Computed values

CsCuCl3 (No. 221) / PET-OMat-S (machine-learned potential) / Voigt–Reuss–Hill shear modulus: 18.39 GPa / VRH-averaged elastic modulus E: 47.20 GPa / elastic stiffness c11: 54.01 GPa / elastic stiffness c12: 27.37 GPa / elastic stiffness c44: 22.83 GPa / Voigt-Reuss-Hill Poisson ratio ν_VRH: 0.283
HfZrV2W2 (No. 51) / PET-OMAD-S (machine-learned potential) / Voigt–Reuss–Hill shear modulus: 43.76 GPa / VRH-averaged elastic modulus E: 121.2 GPa
LiCdF3 (No. 221) / PBEsol / Voigt–Reuss–Hill shear modulus: 16.58 GPa / VRH-averaged elastic modulus E: 45.81 GPa / elastic stiffness c11: 129.0 GPa / elastic stiffness c12: 32.03 GPa / elastic stiffness c44: 6.46 GPa
CdCrTe2 (No. 8) / PET-OMat-S (machine-learned potential) (remark: not the ground state; doubtful) / Voigt–Reuss–Hill shear modulus: 8.11 GPa / VRH-averaged elastic modulus E: 22.71 GPa / maximum zone-centre vibrational frequency of the computational cell: 194.6 1/cm / Voigt-Reuss-Hill Poisson ratio ν_VRH: 0.401 / isotropic aggregate V_P: 3.050 km s⁻¹ / transverse wave speed c_T in a polycrystalline solid: 1.242 km s⁻¹
Ni3Ag3Sn2 (Pmm2) / PET-OMat-S (machine-learned potential) / Voigt–Reuss–Hill shear modulus: 24.81 GPa / VRH-averaged elastic modulus E: 68.89 GPa
SnSiO4 (No. 20) / SevenNet-l3i5+D3(BJ) (machine-learned potential) / Voigt–Reuss–Hill shear modulus: 15.12 GPa / VRH-averaged elastic modulus E: 33.82 GPa / maximum zone-centre vibrational frequency of the computational cell: 982.0 1/cm / Voigt-Reuss-Hill Poisson ratio ν_VRH: 0.118 / isotropic aggregate V_P: 3.026 km s⁻¹ / transverse wave speed c_T in a polycrystalline solid: 1.991 km s⁻¹
Sn2GePb (No. 24) / PET-OMat-S (machine-learned potential) / Voigt–Reuss–Hill shear modulus: 17.51 GPa / VRH-averaged elastic modulus E: 45.10 GPa
ZrGeO4 (No. 119) / LDA / Voigt–Reuss–Hill shear modulus: 56.45 GPa / VRH-averaged elastic modulus E: 154.2 GPa / elastic stiffness c11: 330.7 GPa / elastic stiffness c12: 106.8 GPa / elastic stiffness c13: 145.4 GPa